Calculated properties

With HSE06, we obtain for SnSi2O5 (P21/c) a formation energy of -2.48 eV/atom.
With r2SCAN, we obtain for Rb7Pb4O12 (P-1) a formation energy of -1.23 eV/atom.
With rev-vdW-DF2, we obtain for SmBr2F (R3m) a formation energy of -2.72 eV/atom.
Calculations on Sr4Pb4FeGa3V4O24 (P-43m) with HSE06 yield a formation energy of -2.11 eV/atom.
Calculations on K2BeSiS4 (P2/c) with r2SCAN yield a formation energy of -1.27 eV/atom.
With r2SCAN, we obtain for KMo3N4 (P-3m1) a formation energy of -0.51 eV/atom.
With r2SCAN, we obtain for Ti6ON5 (C2/m) a formation energy of -2.09 eV/atom.
Calculations on Gd16O25 (R3) with r2SCAN yield a formation energy of -3.60 eV/atom.